formula & symmetry & theory & result \\
\hline
tetragonal MgPd$_6$Sr & P4/mmm & r2SCAN & density ρ 9.216 g/cm^3; mean distance to the closest neighbouring atom 2.783 Å; lattice parameter along the a axis 4.095 Å; lattice parameter c 8.062 Å; Sr-site bond length averaged over the 12 nearest neighbours 2.970 Å \\
monoclinic ordered SnSe$_{0.75}$S$_{0.25}$ & Cm & r2SCAN+rVV10 & density ρ 5.887 g/cm^3; mean distance to the closest neighbouring atom 2.702 Å; lattice parameter along the a axis 8.810 Å; unit-cell parameter b 8.245 Å; lattice parameter c 6.269 Å; β angle of the conventional unit cell 112.9 degrees \\